First-principles data

B3LYP-D4/C-PCM with 12 explicit outer waters predicts that aqueous [Fe(NH2OH)2(H2O)4]²⁺ (octahedral, quintet, ligand bound by 2 O on N, protonated at amine N ×2; ligand, in any protonation state: hydroxylamine) has a mean bond length from Fe to the ligand's O on N of 2.122 Å, an average Fe–O_w bond distance of 2.192 Å, a no. of H-bonds donated to outer H₂O of 11 and a total number of HBs accepted from the outer solvating waters of 5.